Simulation summary

We ran RPBE on Ge migration in bulk fcc Al (remark: the same calculation in r2SCAN missed its lab check) and found that its migration barrier of the pair of substitutional Ge and a vacancy on Al sites is 0.61 eV.